First-principles data

1. Ga on Ru's site in amorphous Ru50Zr50, mean over sites: r2SCAN (remark: not checked against measurements; a learned potential made the glass; sites were chosen for an easy hop of the host's atom) E_m (hop into adjacent Ru vacancy) 1.18 eV